Computed values

PBEsol gives a 2D sheet of W2MoS3Se3 (εyy = +3.6%, other strain components zero, y in-plane and ⊥ shortest lattice vector) (remark: doubtful) an ionization energy of 5.4 eV.
PBE gives cubic Ge7C [P-43m] a volume of 21 Å³ per atom.